* Al4CN2O (I-42m, #121), C_N^0, 40-atom cell: DD-RSH-CAM (remark: doubtful) theoretical widest gap near the Fermi level 1.962 eV
* Ru4CoAl5 (P4/mmm): DFT-PBEsol volume 12.8 Å³ per atom
* Al2AsSb (Pm, #6), Cd_Al (site 5 of 6), 16.7% Cd: hybrid DFT (HSE06) theoretical gap between filled and empty levels 0.000 eV
* Al6VTa (P4/mmm, #123), Ge_Al (next to 8 Al and 4 V), 8.33% Ge: DFT (r2SCAN) density of states within about 0.4 eV of the Fermi level 0.299 states/eV per atom
* InSc7 (Fm-3m, #225): DFT (r2SCAN) density of states within about 0.4 eV of the Fermi level 1.392 states/eV per atom
* PbRa2TeO6 (110) (Fm-3m, #225), 6.2 Å film: r2SCAN+rVV10 surface energy 0.72 J/m²
* Mo3TaSe6Te2 (P1, #1), V_Mo^0 (site 3 of 3), 24-atom cell: rVV10 density of states within about 0.4 eV of the Fermi level 0.560 states/eV per atom
* Sc3As2 (Pnma), (010) surface, 3.9 Å film: DFT (r2SCAN) mean distance to the nearest neighbour 2.652 Å, distance between the film's outermost nuclei 2.490 Å, shortest distance between two atoms 2.629 Å
* GaPdRhMg (F-43m, #216): hybrid DFT (HSE06) density of states within about 0.4 eV of the Fermi level 0.315 states/eV per atom
* In3Au2SbP4 (Cm): DFT (r2SCAN) energy of formation 0.05 eV per atom
* MoTa2S5Se (Cm, #8), isolated sheet, 2 layers: rVV10 theoretical band gap 0.00 eV
* stannite-type ZnCu2SiTe4, Ti_Zn, 1 in 5: vdW-DF2 (remark: doubtful: the moment doesn't fit the electron count, so bands are partly filled on this k-mesh) net spin moment of the cell 1.698 μB, largest spin moment on one atom 1.240 μB
* AlZn5Ag2 (I4/mmm, #139): r2SCAN+SOC density of states within about 0.4 eV of the Fermi level 0.277 states/eV per atom
* InGaCuO4 (Cm): DFT (r2SCAN) density 6.380 g/cm³, mean distance to the nearest neighbour 1.965 Å, mean distance from Cu to its 4 nearest neighbours 1.975 Å
* Cu8P (100) (I4/mmm, #139), 7.6 Å film: HISS (remark: doubtful: it includes the strain energy of another functional's geometry) surface energy 1.28 J/m²
* RbSO2H (C2/m), Ba substituting for Rb (5-fold site), 1 in 8: DFT-PBEsol theoretical gap between filled and empty levels 0.418 eV